Calculated properties

crystal  symmetry  system  experiment  method  remark  result
SbH$_4$Br  #129  -  -  vdW-DF-C09  -  single-crystal elastic constant C44 16.16 GPa; Poisson's ratio ν$_H$ in the Hill approximation 0.292
omega-phase titanium  -  (10-11) surface, 11.4 Å film  Ti (phase not stated): mean surface energy = 1.7 J/m² (high temperature, printed temperature unit doubtful)  DFT-LDA  doubtful: it includes the strain energy of another functional's geometry  γ$_{surf}$ 2.3 J m-2
TaCo$_5$Al$_4$  #123  (101) surface, 8.2 Å film  -  mBEEF  -  net spin moment 0.4 μ_B/atom
Sr$_2$LaTe$_3$  #164  (11-20) surface, 9.2 Å film  -  PET-MAD-S 1.6 (machine-learned potential)  -  γ$_{surf}$ 0.7 J m-2
MgPbF$_6$  #148  (11-20) surface, 13.3 Å film  -  r2SCAN+SOC  doubtful: it includes the strain energy of another functional's geometry  γ$_{surf}$ 0.7 J m-2
Mn5Si3-type pentatitanium trisilicide  -  Co replacing Si, 1 in 12  -  DFT-LDA  -  density of states within about 0.4 eV of the Fermi energy 0.825 states/eV per atom
rock-salt indium monoselenide  -  -  -  r²SCAN  -  lattice parameter along the a axis 5.864 Å
La$_4$PdNi  #124  neutral vacancy on the La sublattice, 24-atom cell  -  HSE  -  density of states within about 0.4 eV of the Fermi energy 0.892 states/eV per atom